DFT results

## the reaction Al(EtCp)(CH3)* → Al(EtCp)* + CH3* on Al/Ni-terminated NiAl(110)
RPBE//rev-vdW-DF2 results
remark: this method puts whole depositions too far uphill
energy of reaction with all species adsorbed separately: -0.23 eV

## am-HfO2 with 6.7 F per nm² of surface, etch step *HfF4 + HF(g) → *HfF4-F + H (on 1 O) (HF splitting its H-F bond), Hf site with initial d(Hf–O) = 1.96, 2.03, 2.03 Å and d(Hf–F) = 2.16, 2.18, 2.25, 2.43 Å, 1.19 nm² supercell
rev-vdW-DF2//r²SCAN+rVV10 results
remark: not checked against measurements; one patch of a glass that a learned potential made; one site of one small amorphous model; other bonds change too; the product isn't quite the equation's; the surface is metastable, as it has a lower form
E(product) − E(separated reactants): -0.69 eV

## reaction iPr-amd* → CH3CH(CH3)NCCH3* + CH3CH(CH3)N* on Si-terminated CoSi2(111), iPr-amd: N,N'-diisopropylacetamidinate
RPBE//rev-vdW-DF2 results
remark: not checked against measurements
energy of reaction with all species adsorbed separately: -0.36 eV

## a-TiO2 with a surface OH coverage of 4.1 per nm², reaction O-H* + Ru(tmm)(CO)3 → O-Ru(CO)3(tmm·H)* (Ru(tmm)(CO)3 = tricarbonyl(trimethylenemethane)ruthenium) at a full inhibitor layer of 3-hexyne (bound by hexyne + H* → C6H11*; 2.7 per nm²), less one molecule per cell,, A = 1.46 nm² per cell
ωB97M-V//r²SCAN+rVV10 results
remark: not checked against measurements; one patch of a glass that a learned potential made
reaction energy to the adsorbed products, relative to the separated reactants: -0.84 eV

## a-Al2O3 with a surface OH coverage of 7.2 per nm², reaction O-H* + SiMe2(NMe2)2 → O-SiMe2(NMe2)* + HNMe2 (SiMe2(NMe2)2 = bis(dimethylamino)dimethylsilane), A = 1.11 nm² per cell
rev-vdW-DF2//r²SCAN+rVV10 results
remark: not checked against measurements; one patch of a glass that a learned potential made; the gaseous product is hardly bound there; the slab has a lower form
reaction energy to the adsorbed products, relative to the separated reactants: -0.58 eV

## bare W(110) surface, reaction SiH2(NEt2)2 → SiH(NEt2)2* + H* (SiH2(NEt2)2 = bis(diethylamino)silane), A = 1.13 nm² per cell
r²SCAN+rVV10 results
remark: not checked against measurements
reaction energy to the adsorbed products, relative to the separated reactants: -4.32 eV

## the reaction Ir(CH2CHCH2)3* + H* → Ir(CH2CHCH2)2* + CH3CHCH2* on Al/Ir-terminated IrAl(110)
RPBE//rev-vdW-DF2 results
remark: this method puts whole depositions too far uphill; a bond is so stretched that an adsorbate may be little more than its pieces
energy of reaction with all species adsorbed separately: -1.83 eV

## surface reaction NbBr5(ads) + SiH3(ads) → NbBr4(ads) + SiH3Br(ads) on Si-terminated NbSi2(10-12)
rev-vdW-DF2 results
remark: this method puts whole depositions too far uphill
energy of reaction with all species adsorbed separately: -0.23 eV

## a-SiO2 with a surface OH coverage of 4.1 per nm², reaction O-H* + MoCl5 → O-MoCl4* + HCl at a full inhibitor layer of (3-aminopropyl)triethoxysilane (bound by APTES + H* → SiC7H18NO2* + C2H6O; 1.4 per nm²), A = 1.45 nm² per cell
optB88-vdW//r²SCAN+rVV10 results
remark: not checked against measurements; one patch of a glass that a learned potential made; the slab has a lower form
reaction energy to the adsorbed products, relative to the separated reactants: -0.02 eV

## COH(a) → OH(a) + C(a), RuAl(100), Al termination
RPBE//rev-vdW-DF2 results
remark: not checked against measurements
energy of reaction with all species adsorbed separately: -1.60 eV

## splitting of CH3N(CH)N* into co-products CH3NN* and CH* on the (111) face of platinum
optB88-vdW//rev-vdW-DF2 results
remark: not checked against measurements
energy of reaction with all species adsorbed separately: -0.77 eV

## surface reaction CH3NC(CH3)NCH2(ads) + O(ads) → CH3NC(CH3)NCH(ads) + OH(ads) on Ir(111)
rev-vdW-DF2 results
remark: not checked against measurements
energy of reaction with all species adsorbed separately: 0.38 eV

## monoclinic ZrO2(-111), hydroxylated (4.5 bridging OH per nm²), reaction Mo(CO)6 → Mo(CO)5* + CO, A = 1.33 nm² per cell
ωB97M-V//r²SCAN+rVV10 results
remark: not checked against measurements
reaction energy to the adsorbed products, relative to the separated reactants: -0.35 eV
E(separated products) − E(separated reactants): -0.19 eV
energy required to desorb the gaseous product: 0.16 eV

## HCO* → CO* + H* on the Si-terminated Mo3Si(110) surface
r²SCAN+rVV10//rev-vdW-DF2 results
remark: not checked against measurements
energy of reaction with all species adsorbed separately: -0.59 eV

## the reaction Ti(N(CH3)2)2(C2H5)Cl* → Ti(N(CH3)2)2Cl* + C2H5* on Al-terminated γ-TiAl(110)
RPBE//rev-vdW-DF2 results
remark: this method puts whole depositions too far uphill
energy of reaction with all species adsorbed separately: -0.56 eV

## CH2(a) → CH(a) + H(a) on Al3Sc(111)-Al/Sc
RPBE//rev-vdW-DF2 results
remark: not checked against measurements
energy of reaction with all species adsorbed separately: 0.58 eV

## CHCC* → CH* + C2* step on the Si-terminated IrSi(011) surface, indexed with b < a < c
RPBE//rev-vdW-DF2 results
remark: not checked against measurements
energy of reaction with all species adsorbed separately: 0.88 eV

## cyclo[CH(SiH3)CHCHCHCH](ads) → C5H5(ads) + SiH3(ads) over Si-terminated TaSi2 (10-12)
r²SCAN+rVV10//rev-vdW-DF2 results
remark: not checked against measurements; an adsorbed state has a lower form, perhaps behind a barrier
energy of reaction with all species adsorbed separately: -0.60 eV

## elementary step *CH2NC → *CHNC + *H over Sc/Si-terminated ScSi(010) (lattice parameters ordered c < a < b)
r²SCAN+rVV10//rev-vdW-DF2 results
remark: not checked against measurements; the program warned about an electronic state
energy of reaction with all species adsorbed separately: 0.34 eV

## H-precovered 4H-SiC(0001) surface with bilayer steps, bare only where the reaction needs open sites, reaction NH2* → NH* + H* (decomposition of an adsorbed fragment; the group's H moves to a surface C atom that is two bonds from its site) at two neighbouring atoms of a step's edge (C-NH2 and bare C), A = 2.62 nm² per surface cell
r²SCAN+rVV10 results
remark: not checked against measurements; the reference surface relaxed to a lower form
ΔE_rxn: -0.36 eV

## organosilicate glass (SiCOH) with 25% of the bridging O atoms replaced by CH2 (Si32C16O48H32 supercell), reaction Si-C + HCl → Si-Cl + H-C of one molecule with one Si-C bond, one representative site, d(Si–C) = 1.84 Å, attacked Si bound to 3 O + 1 C, leaving C to 2 H + 2 Si, ∠Si–C–X = 105°, 106°, 132°
r²SCAN+rVV10 results
remark: this method missed its lab check on reaction energies; the glass is a bond-switching model
overall reaction energy from the free gas molecule and guest-free glass to the product (negative if downhill): 0.47 eV

## the reaction SiHCl* → SiH* + Cl* on Mo(110)
optB88-vdW//rev-vdW-DF2 results
remark: not checked against measurements
energy of reaction with all species adsorbed separately: -0.97 eV

## the reaction COOH* → CO* + OH* on Co(0001)
rev-vdW-DF2 results
remark: not checked against measurements
energy of reaction with all species adsorbed separately: -1.04 eV

## stepped Si(001)-(2×1) (rebonded SB steps, otherwise clean), reaction SiH2Cl* → SiHCl* + H* (decomposition of an adsorbed fragment; the group's H moves to a surface Si atom that is two bonds from its site, and its Si atom bonds to a surface Si atom that is bonded to its site) at two neighbouring rebonded atoms at a step's foot (Si-SiH2Cl and Si-Cl), A = 4.73 nm² per surface cell
HSE06-D3(BJ)//r²SCAN+rVV10 results
remark: not checked against measurements; a bare dimer is flat rather than buckled in some state; the steps were kept buckled, though a level form with spins is lower in some methods
ΔE_rxn: -0.72 eV
ΔEr to the product at the lowest-energy site found: -1.01 eV